[DFT-HSE06] SiO2 on a Si(001) substrate, Si dangling bond (backed by three Si, a model of the Pb1 centre) near the interface, 0.7 Å into the Si from interface 2 (remark: one site in one model; one charge is only metastable; this method failed its lab check): vertical level above valence band of Si (charge +1 to 0) = 0.15 eV, relaxation energy after the vertical transition (charge +1 to 0) = 0.29 eV, mass-weighted displacement ΔQ between the charge states (+1/0) = 2.4 amu^½ Å